Calculated properties

## Q³ α-cristobalite SiO₂(101) surface (4.9 SiOH nm⁻²), band of the Si-O stretch of O bonded to Hf and Si (mixed with the Hf-O stretch of O bonded to Hf and Si; one mode per cell) at the reacting site before the step O-HfCl3* + H → O-HfCl2* + HCl (earlier: HfCl4 binds at O-H and loses Cl as HCl), A_cell = 1.6 nm²
r2SCAN+rVV10 results
remark: not checked against measurements
IR intensity per cell with the field normal to the surface: 320 km/mol